YSi on AlP(110)
functional: r2SCAN
interface energy: -0.34 J m⁻²